Computed values

abstraction ZrF4(g) + CH3(g) → ZrF3(g) + CH3F(g) / PW6B95-D3(BJ)//ωB97X-D3(BJ) (remark: the same calculation in ωB97M-V missed its lab check on transition metals' reaction enthalpies) / ΔH_rxn at 298 K 178.4 kJ mol⁻¹
the gas-phase reaction Sb(OiPr)3 + H2O → Sb(OH)(OiPr)2 + iPrOH / ωB97M(2)//PBE0-D3(BJ) (remark: not checked against measurements) / enthalpy of reaction at 298 K 4.3 kJ mol⁻¹
the gas-phase reaction SiFI3 → SiFI + I2 / CCSD(T)//PBE0-D3(BJ) (remark: not checked against measurements) / enthalpy of reaction at 298 K 283.8 kJ mol⁻¹
gas-phase oxidative addition of H2O to PtCl2(CO) to form PtH(OH)Cl2(CO) / ωB97M-V//ωB97X-D3(BJ) (remark: this method missed its lab check on transition metals' reaction enthalpies) / ΔH_rxn at 298 K 57.4 kJ mol⁻¹ / reaction Gibbs energy ΔrG at 100 °C and 1 bar 112.0 kJ mol⁻¹ / reaction Gibbs energy ΔrG at 200 °C and 1 bar 126.3 kJ mol⁻¹ / reaction Gibbs energy ΔrG at 300 °C and 1 bar 140.5 kJ mol⁻¹ / reaction Gibbs energy ΔrG at 400 °C and 1 bar 154.3 kJ mol⁻¹
gas-phase reaction InBr3 + HF → InFBr2 + HBr / CCSD(T)//PBE0-D3(BJ) (remark: not checked against measurements) / enthalpy of reaction at 298 K 77.1 kJ mol⁻¹
gas-phase reaction Al(CH3CH(CH2)CH3)2(Me-amd) → Al(CH3NC(CH2)NCH3)(CH3CH(CH2)CH3) + CH3CH(CH3)CH3, Me-amd: N,N'-dimethylacetamidinate / PBE0-D3(BJ) (remark: not checked against measurements) / enthalpy of reaction at 298 K 133.7 kJ mol⁻¹ / ΔrS(298 K, 1 bar) 151 J/(mol K)
the gas-phase ligand exchange Rh(CH2CHCH2)(CO)2 + BH3 → RhH(CO)2 + BH2CH2CHCH2 / r2SCAN-D4//ωB97X-D3(BJ) (remark: not checked against measurements) / ΔH_rxn at 298 K 101.4 kJ mol⁻¹
the gas-phase ligand exchange MoOF4 + SiH2Cl2 → MoH(O)F3 + SiHCl2F / PW6B95-D3(BJ)//ωB97X-D3(BJ) (remark: not checked against measurements) / ΔH_rxn at 298 K -31.7 kJ mol⁻¹
gas-phase reaction BH2N(C(CH3)(NCH3))(CH3) → BHN(C(CH3)(NCH3))(CH3) + H / ωB97M(2)//PBE0-D3(BJ) (remark: not checked against measurements) / enthalpy of reaction at 298 K 360.8 kJ mol⁻¹
gas-phase reaction Cd(NEt2)2 → CdH(NEt2) + EtN=CHMe / CCSD(T)//PBE0-D3(BJ) (remark: not checked against measurements) / enthalpy of reaction at 298 K 59.0 kJ mol⁻¹
gas-phase reaction Al(CH3CH(CH2)CH3)F2 → AlHF2 + CH3C(CH2)CH3 / RPBE//PBE0-D3(BJ) (remark: not checked against measurements) / enthalpy of reaction at 298 K 78.1 kJ mol⁻¹
gas-phase reaction In(vinyl)3 → InH(vinyl)2 + C2H2 / r2SCAN-D4//PBE0-D3(BJ) (remark: not checked against measurements) / enthalpy of reaction at 298 K 164.4 kJ mol⁻¹
gas-phase abstraction Nb((CH3)3CN)(N(CH3)2)3 + H → Nb((CH3)3CN)(CH3NCH2)(N(CH3)2)2 + H2 / PBE0-D3(BJ)//ωB97X-D3(BJ) (remark: the same calculation in ωB97M-V missed its lab check on transition metals' reaction enthalpies) / ΔH_rxn at 298 K -58.6 kJ mol⁻¹
gas-phase reaction Ir(CH2CHCHCH2)Cp → Ir(CH2CHCHCH2) + Cp / RPBE//PBE0-D3(BJ) (remark: not checked against measurements) / enthalpy of reaction at 298 K 430.3 kJ mol⁻¹
gas-phase reaction CH3CH(OH)CH2NCH2 → CH3C(CH2)OH + CH2NH / r2SCAN+rVV10//PBE0-D3(BJ) (remark: not checked against measurements) / enthalpy of reaction at 298 K 66.4 kJ mol⁻¹
gas-phase reaction SiBrI3 → SiBrI2 + I / RPBE//PBE0-D3(BJ) / enthalpy of reaction at 298 K 225.5 kJ mol⁻¹
gas-phase reaction Si(CH3)3(N(CH3)2) + SiCl(OSiH3)3 → SiCl(CH3)3 + Si(OSiH3)3(N(CH3)2), second reactant: a molecular model of a chloride; surface modeled: silica / PW6B95-D3(BJ)//ωB97X-D3(BJ) (remark: not checked against measurements) / ΔH_rxn at 298 K -31.8 kJ mol⁻¹
gas-phase reaction Si(CH3)2(N(CH3)2)2 + Si(OH)(OSiH3)3 → Si(CH3)2(N(CH3)2)(OSi(OSiH3)3) + HN(CH3)2, second reactant: a molecular model of a lone silanol; surface modeled: silica / PBE0-D3(BJ)//ωB97X-D3(BJ) (remark: not checked against measurements) / ΔH_rxn at 298 K -80.0 kJ mol⁻¹
gas-phase reaction SiMeCl3 + HF → SiFCl3 + CH4 / ωB97M-V//PBE0-D3(BJ) / enthalpy of reaction at 298 K -119.9 kJ mol⁻¹ / G(products) − G(reactants) at 298 K and 1 bar -118 kJ mol⁻¹ / G(products) − G(reactants) at 500 K and 1 bar -117 kJ mol⁻¹ / G(products) − G(reactants) at 700 K and 1 bar -114 kJ mol⁻¹
the gas-phase reaction SbBr3 + HF → SbFBr2 + HBr / ωB97M-V//PBE0-D3(BJ) (remark: not checked against measurements) / enthalpy of reaction at 298 K 22.2 kJ mol⁻¹ / G(products) − G(reactants) at 298 K and 1 bar 18 kJ mol⁻¹ / G(products) − G(reactants) at 500 K and 1 bar 14 kJ mol⁻¹ / G(products) − G(reactants) at 700 K and 1 bar 10 kJ mol⁻¹
MoOCl4 + SiH3N(CH3)2 → MoO(N(CH3)2)Cl3 + SiH3Cl (ligand exchange, gas phase) / PBE0-D3(BJ)//ωB97X-D3(BJ) (remark: not checked against measurements) / ΔH_rxn at 298 K -83.9 kJ mol⁻¹
gas-phase ligand exchange via proton transfer MoCl4 + HN(CH3)2 → Mo(N(CH3)2)Cl3 + HCl / ωB97M-V//ωB97X-D3(BJ) (remark: this method missed its lab check on transition metals' reaction enthalpies) / ΔH_rxn at 298 K 7.5 kJ mol⁻¹ / reaction Gibbs energy ΔrG at 100 °C and 1 bar 10.0 kJ mol⁻¹ / reaction Gibbs energy ΔrG at 200 °C and 1 bar 10.8 kJ mol⁻¹ / reaction Gibbs energy ΔrG at 300 °C and 1 bar 11.5 kJ mol⁻¹ / reaction Gibbs energy ΔrG at 400 °C and 1 bar 12.0 kJ mol⁻¹
the gas-phase ligand exchange GeH4 + AlCl3 → GeH3Cl + AlHCl2 / CCSD(T)//ωB97X-D3(BJ) (remark: not checked against measurements) / ΔH_rxn at 298 K 83.6 kJ mol⁻¹
gas-phase reaction WO2Cl2 + NH3 → WO2Cl(NH2) + HCl / r2SCAN-D4//PBE0-D3(BJ) (remark: not checked against measurements) / enthalpy of reaction at 298 K 33.7 kJ mol⁻¹